First-principles data

## O3 adsorbed at the bare (110) facet of RuAl, coverage 1.00 per nm², reacted: split into 3 × O (on Al and Ru), 2 O-O bonds opened
r²SCAN+rVV10 results
remark: this method missed its lab check
reactive adsorption energy from the gas (negative if exothermic): -11.71 eV

## hydroxylated MgO(111), with 13.1 bridging OH per nm², band of the O-H stretch of weakly hydrogen-bonded OH bonded to Hf and three Mg (2 modes per cell) at the reacting site after the step O-H* + HfCl4 → O-HfCl3* + HCl, 0.9 nm² per periodic cell
rev-vdW-DF2 results
remark: not checked against measurements; the product may have lower forms
infrared intensity (per cell, field normal to the surface): 1.4 km/mol

## SiO2 (amorphous, 4.1 surface OH per nm²), C atom (in a molecule with no bond to the surface; bonded to 3 H and O) of intact adsorbed Hf(MeCp)2Me(OMe), at a coverage of 0.69/nm²
PBEsol ΔSCF on r²SCAN+rVV10 geometries results
remark: its lab check passed, but had no case like this; one small patch, and a learned potential made the glass; the surface is metastable, as it has a lower form
core-level C 1s binding energy (from the vacuum level of the adsorbate-free surface, calibrated to one measured line): 291.79 eV

## substrate-free HfO2 film 8 cation layers thick, cut parallel to the (100) plane of the antipolar Pbca crystal, indices based on a 10.0 × 5.2 × 5.0 Å unit cell, bare surfaces
one-shot HSE06 on r²SCAN+rVV10 orbitals and geometries results
remark: this method missed its lab check; the k-mesh can miss a band edge
ionisation energy (from the bulk band edge, mean of both faces): 8.73 eV